Computed values

the gas-phase reaction Ti(nPr)Cl3 → TiHCl3 + propene by transition-state theory on CCSD(T)//PBE0-D3(BJ) (remark: not checked against measurements; the saddle lies below the separated products) => log10 of the high-pressure-limit unimolecular rate constant k∞ in s⁻¹ at 200 °C -1.2, log10 of the high-pressure-limit unimolecular rate constant k∞ in s⁻¹ at 300 °C 1.3, log10 of the high-pressure-limit unimolecular rate constant k∞ in s⁻¹ at 400 °C 3.1